* an O vacancy near the interface of amorphous Al2O3 on amorphous In3GaZn2O8, 2.1 Å into the amorphous Al2O3 from interface 2, at a site bonded to 2 Al: DFT-HSE06 (remark: one site in one model; one charge is only metastable; not converged with the cell's size; a lower structure may be missing; this method missed its lab check) thermodynamic transition level ε(+2/0) relative to the valence band maximum of amorphous Al2O3 3.57 eV, separation between the amorphous Al2O3 conduction-band edge and the +2/0 trap level, E_C − E_t 1.87 eV
* interstitial H in a stack with an a-Al2O3 dielectric and Ru(0001) top and bottom electrodes, 1.1 Å from the outermost atomic plane of the electrode at interface 1, 10.5×10¹³ cm⁻²: DFT-r2SCAN (remark: one site in one model; only its sign was checked against measurements) change in n-type Schottky barrier height, ΔSBH_n (positive with rising EWF) 0.00 eV
* isolated neutral Ag–Ag atom pair, lowest-energy spin-unrestricted solution found: scalar-relativistic r²SCAN expectation value of the total spin-squared operator S² at r = 0.8 Å 0.00, expectation value of the total spin-squared operator S² at r = 0.9 Å 0.00, expectation value of the total spin-squared operator S² at r = 1 Å 6.01, expectation value of the total spin-squared operator S² at r = 1.1 Å 2.02, expectation value of the total spin-squared operator S² at r = 1.2 Å 2.01, expectation value of the total spin-squared operator S² at r = 1.3 Å 0.00
* BN (F-43m), Zn on B's site, charge -1, no free-carrier scattering, 1e20 defects/cm³: HSE06 (partly with r²SCAN force constants) + T-matrix and Boltzmann transport (remark: the same calculation in r2SCAN missed its lab check on dopants that give free carriers) phonon thermal conductivity at room temperature with the defect's mass mismatch but unchanged force constants 389 W/(m K)
* aqueous half-reaction [CrO2F3(OH)]²⁻ + 3 H⁺ + 3 e⁻ ⇌ [CrF3(OH)2(H2O)]²⁻: PBE0-D3(BJ)/SMD//B3LYP-D4 with no outer waters (remark: the same calculation in ωB97M-V/SMD missed its lab check; the method's mean absolute error on like measurements is 0.38 V) standard electrode potential vs SHE 1.66 V
* gas-phase reaction Si(CH3)3(NHSi(CH3)3) + SiF(OH)(OSiH3)2 → Si(CH3)3(OSiF(OSiH3)2) + Si(CH3)3(NH2), second reactant: a molecular model of a silanol beside a fluoride; surface modeled: silica: PBE0-D3(BJ)//ωB97X-D3(BJ) (remark: not checked against measurements) enthalpic barrier at 298 K from infinitely separated reactants along the singlet reaction path 46.3 kJ mol⁻¹
* Si(100)-(2×1)-H with singly H-terminated dimer atoms, reaction Si-H* + SiMe3Cl → Si-Cl* + SiHMe3 (ligand's swap with surface hydrogen), 1.18 nm² surface cell: ωB97M-V//r²SCAN+rVV10 (remark: not checked against measurements) adsorption energy of the reactant before it reacts (negative values mean binding) -0.39 eV, reaction energy from separated reactants to separated products 0.22 eV, energy of reaction from isolated reactants to adsorbed products, before any product desorbs -0.14 eV, desorption energy of the gaseous product 0.36 eV
* Al(CH3)BrCl adsorbed on Al-terminated γ-TiAl(110): detailed balance with unit sticking on optB88-vdW//rev-vdW-DF2 (remark: the same calculation in rev-vdW-DF2 missed its lab check on binding energies) log10 of the rate constant for desorption in s⁻¹ at 200 °C -0.6, log10 of the rate constant for desorption in s⁻¹ at 300 °C 2.5, log10 of the rate constant for desorption in s⁻¹ at 400 °C 4.6
* gas-phase dissociative electron attachment e⁻ + Ru(iPrCp)2 → Ru(iPrCp)⁻ + iPrCp: B2GP-PLYP-D3(BJ)//ωB97X-D3(BJ) (remark: not checked against measurements; a ground state's spin is unsure) thermochemical threshold at 0 K 5.86 eV
* aqueous cleavage of the Si-O bond of Si(OSi(OH)3)(OH)2-OSi(OH)3 (a cluster model of SiO2) by HF with H3O⁺, microsolvated by 3 additional H2O, c(preassociated etchant) = 1 mol/L, associative path: LC-ωPBE-D3(BJ)/SMD//B3LYP-D4 (remark: this method missed its lab check) free energy of the pre-reaction complex with respect to the isolated reactants at 25 °C 16.8 kJ mol⁻¹, ΔG_TS1 referenced to the separate reactants (Si–F bond making and H transfer, T = 25 °C) 58.7 kJ mol⁻¹, Gibbs energy change from the separated reactants to the first intermediate (adduct) at 25 °C 28.1 kJ mol⁻¹, Gibbs energy ΔG of the 2nd intermediate (addition complex) relative to the infinitely separated reactants at 25 °C 48.0 kJ mol⁻¹, ΔG(INT3, adduct) vs. separated reactants at 25 °C 41.9 kJ mol⁻¹, G_rel of the 4th TS (Si–O bond-breaking step, 25 °C, separated reactants as reference) 44.9 kJ mol⁻¹
* perovskite SrTiO3 with 2 Nb for Ti and 1 Sr vacancy in 4 formula units, lowest arrangement found, stress-free, space group C2, pseudocubic axes a ≤ b ≤ c: DFT (LDA) (remark: not checked against measurements; omits the quantum motion that keeps real SrTiO3 non-polar; includes local shifts around the defects) average a-axis polar displacement of titanium atoms 0.000 Å, average polar displacement of Ti along b 0.000 Å, c component of the average Ti polar displacement 0.070 Å
* Si dangling bond (backed by three Si) near the interface of SiO2 on Si(001) under 1.5% biaxial compression, depth in Si = 0.9 Å, relative to interface 2: DFT-HSE06 (remark: one site in one model; this method failed its lab check) E − E_v of Si for the vertical 0 → -1 transition 1.04 eV, reorganization energy in the final charge state, q = 0 → -1 0.24 eV, E − E_v of Si for the vertical -1 → 0 transition 0.46 eV, reorganization energy in the final charge state, q = -1 → 0 0.34 eV, offset ΔQ of the potential energy minima in the configuration coordinate diagram, 0/-1 2.5 amu^½ Å
* amorphous InGaO_x (In/Ga = 1/1), Ga atom (bonded to 4 O; 2.75 Å from the defect) at interstitial H (charge +1; as a hydroxyl; nearest metals In at 2.7 Å, In at 2.7 Å, Ga at 2.8 Å, In at 2.8 Å and In at 2.9 Å): DFT-r2SCAN (remark: such values missed their lab check; a learned potential made the glass; includes a lasting rearrangement of the glass) ⁷¹Ga quadrupolar coupling constant C_Q 14.8 MHz, asymmetry parameter η of the electric field gradient tensor 0.46
* AlCp adsorbed on Al/Rh-terminated RhAl(110): optB88-vdW//rev-vdW-DF2 (remark: the same calculation in rev-vdW-DF2 missed its lab check on binding energies) harmonic-oscillator adsorption free energy at 10 Pa, 200 °C -1.79 eV, harmonic-oscillator adsorption free energy at 10 Pa, 300 °C -1.55 eV, harmonic-oscillator adsorption free energy at 10 Pa, 400 °C -1.31 eV
* clean cubic TaN(100) in a distorted geometry, Cl atom (bonded to Al, and to Ta of the surface; one of 2 alike) of intact adsorbed AlCl3, adsorbate coverage of 0.65 per nm²: RPBE ΔSCF on r²SCAN+rVV10 geometries (remark: its lab check passed, but had no case like this; the thin slab distorts; the surface is metastable, as it has a lower form; the slab is probably too thin, so it may be 0.4 eV off) Cl 2p3/2 core-level binding energy (CLBE, Fermi-level reference, aligned to one measured peak) 200.47 eV
* surface step CH3N(C)CH3* + O* → CH3N(C)CH2* + OH* on the (110) face of tungsten: r²SCAN+rVV10//rev-vdW-DF2 (remark: not checked against measurements) ΔE of reaction with adsorbates at infinite separation 0.96 eV
* Be-doped anatase TiO2 with 1 Be on the Ti sublattice and 2 H at interstitial sites per 8 f.u., most stable configuration found, fully relaxed cell, P1 symmetry, ideal anatase axes with a ≤ b: DFT (LDA) (remark: the same calculation in PBEsol on the r2SCAN+rVV10 structure missed its lab check) electronic contribution to the permittivity along a 6.44, high-frequency relative permittivity ε_∞ in the b direction 5.95, optical-frequency dielectric constant for E ∥ c 5.62
* Si(001)–Si3N4 interface, N atom (bonded to 3 Si at 1.71 to 1.84 Å; 2.4 Å from the defect's centre; 3.0 Å into the amorphous Si3N4 from the interface) at interstitial H (charge -1; 1.1 Å into the amorphous Si3N4 from the interface) in a stack: HSE06 ΔSCF (remark: atoms' shifts narrowly missed their lab check; one small model of the interface) N 1s chemical shift relative to the same atom in the absence of the defect -1.25 eV
* gas-phase dissociation SiHMe(OEt)2 → SiH(OEt)2 + CH3: CCSD(T)//ωB97X-D3(BJ) (remark: not checked against measurements) energy required to break the bond at T = 0 K 4.06 eV
* fluorine-passivated Si0.5Ge0.5(100)-2×1 surface with a single F bonded to every dimer atom, etch step (*Ge)2(*GeF)SiF + HF(g) → (*Ge)(*GeF)SiF2 + *GeH (HF breaking the Si-Ge back bond), central Si with r(Si–F) = 1.59 Å and r(Si–Ge) = 2.38, 2.38, 2.46 Å before reaction, scissile bond 2.38 Å, A_cell = 1.22 nm²: HSE06-D3(BJ)//r²SCAN+rVV10 (remark: not checked against measurements; one random arrangement of the alloy) ΔE_ads prior to reaction (< 0 when bound) -0.48 eV, E_rxn (product minus isolated reactants) -0.55 eV
* aqueous cleavage of the Si-H bond of Si(OSiH3)3-H (a cluster model of silicon's native oxide) by OH⁻ with N(CH3)4⁺, microsolvated by 3 additional H2O, c(preassociated etchant) = 1 mol/L, associative path: PBE0-D3(BJ)/SMD//B3LYP-D4 (remark: this method missed its lab check) ΔG‡(25 °C, largest rise from reactants or any earlier minimum) 49.9 kJ mol⁻¹, log10 k (Eyring, per bond, k in s⁻¹, 25 °C, 1 M preassociated etchant) 4.1
* Ru(0001) with no preadsorbed species, band of the antisymmetric deformation of CH3 bonded to Ru and Si (the lower in wavenumber of 2 such; 2 modes per cell) at the reacting site before the step Cl* + SiMe3* → SiMe3Cl (earlier: SiMe3Cl dissociates at its bond to Cl), cell area 1.0 nm²: DFT-PBEsol (remark: such values missed their lab check in r2SCAN+rVV10) intensity-weighted mean harmonic frequency 1223 cm⁻¹
* Hf0.5Zr0.5O2 in the tetragonal P42/nmc structure with Ca replacing 9.38% of the cations, charge-balanced by vacancies on 4.69% of the O sites, 0 GPa, Zr15Hf14Ca3O61 quasirandom supercell, single configuration: r²SCAN+rVV10 (remark: not checked against measurements; the tetragonal cell is distorted, and is tetragonal only on average; nearer to cubic than to tetragonal) average high-frequency dielectric constant ε_∞ 4.74
* clean Si(001)-2×1, with one C atom just under the site, reaction SiH3CH3(g) → SiH2CH3* + H* (dissociative adsorption) at the two atoms of one dimer (bare Si and bare Si), 2.36 nm² cell: HSE06-D3(BJ)//r²SCAN+rVV10 (remark: r2SCAN+rVV10 missed its lab check on barriers) activation energy from the adsorbed state 0.33 eV, ΔE_TS with reactants at infinite separation as reference -0.44 eV, ΔE‡_rev 2.17 eV
* gaseous Ni(HCOO)Cp: ωB97M-V//ωB97X-D3(BJ) (remark: the singlet is spin-contaminated, so the true gap may be twice this) E(singlet) − E(triplet) 29.6 kJ mol⁻¹
* reaction YOCl(g) + e⁻ → YCl(g) + O⁻(g): CCSD(T)//ωB97X-D3(BJ) (remark: not checked against measurements) thermochemical threshold at 0 K 5.09 eV
* antipolar orthorhombic (Pbca) ZrO2 with Gd on 6.25% of the cation sites and compensating vacancies on 1.56% of the O sites, clamped to the polar phase's (001) plane at -1% biaxial strain, in its own lowest orientation, one quasi-random Zr30Gd2O63 cell: DFT-PBEsol (remark: not checked against measurements) energy relative to the polar orthorhombic Pca2_1 film -8.6 meV per formula unit
* α-cristobalite SiO2(101) with single silanols (one OH per surface Si) at 4.9 per nm², reaction O-Sn(NMe2)3* + OH → O-Sn(NMe2)2(NMeCH2)* + H2O (hydrogen abstraction by a radical; following O-H* + Sn(NMe2)4 → O-Sn(NMe2)3* + HNMe2; the grafted Sn is bonded to one O of the surface), 1.63 nm² surface cell: transition-state theory on rev-vdW-DF2//r²SCAN+rVV10 (remark: not checked against measurements; depends on whether the radical takes a hydrogen bond; the products lie above the transition state; the surface has already gained unpaired spins) log₁₀ of the first-order rate constant for reaction from the adsorbed state, in s⁻¹, at 100 °C 6.7, log₁₀ of the first-order rate constant for reaction from the adsorbed state, in s⁻¹, at 200 °C 7.9, log₁₀ of the first-order rate constant for reaction from the adsorbed state, in s⁻¹, at 300 °C 8.6, log₁₀ of the first-order rate constant for reaction from the adsorbed state, in s⁻¹, at 400 °C 9.2
* a single Ti adatom on Ni(111): r²SCAN+rVV10 (remark: this method missed its lab check on metal adatoms) adatom adsorption energy E_ads (gas-phase atom as zero, negative if bound) -4.933 eV
* a-InGaZnO4 (low density, 4.75 g/cc), Ga atom (neighbours O at 1.83, 1.85, 1.85 and 1.85 Å; nearest metal Zn at 2.89 Å), sample 2, generated by quenching, no defect introduced: DFT-r2SCAN (remark: not checked against measurements; a learned potential made the glass) initial-state contribution to the Ga 1s binding energy shift from the average over Ga atoms in the defect-free film -0.12 eV
* 6-cation-layer unsupported (101) slab of anatase TiO2 (space group I41/amd), zero adsorbate coverage: one-shot HSE06 on r²SCAN+rVV10 orbitals and geometries (remark: not checked against measurements; one-shot gaps come out too wide in this compound; the k-mesh can miss a band edge) electron affinity averaged over both surfaces 4.28 eV, calculated energy gap (counting any surface states) 4.11 eV
* NbCl5 adsorbate on the clean (111) surface of iridium, molecular adsorption, coverage 0.98 nm⁻²: r²SCAN+rVV10 minimum Nb-Ir distance between adsorbate Nb and surface Ir 2.48 Å, minimum Cl-Ir distance between adsorbate Cl and surface Ir 2.39 Å, largest adsorption-induced change in Nb-Cl bond length 0.309 Å